Simulation summary

| Formula | Symmetry | Theory | MAE per unit volume K in r2SCAN with self-consistent spin-orbit coupling [MJ/m³] | MAE per magnetic atom (r2SCAN, self-consistent) [meV] |
|---|---|---|---|---|
| Mn2Ir4ZnGa | P4/mmm | r²SCAN with spin-orbit coupling, self-consistent | 7.11 | 2.439 |
| RbLiOs2O6 | P63/mcm | r²SCAN with spin-orbit coupling, self-consistent | 40.07 | 19.51 |
| orthorhombic HfMnSi | Pnma, No. 62 | r²SCAN with spin-orbit coupling, self-consistent | 1.47 | 0.429 |